Computed values

Task: estimate the r²SCAN result for orthorhombic Ba$_2$Ag$_5$In$_5$ (space group No. 47).
Answer: interband imaginary permittivity ε″ at 3 eV 8.0 and interband imaginary permittivity ε″ at 5 eV 3.6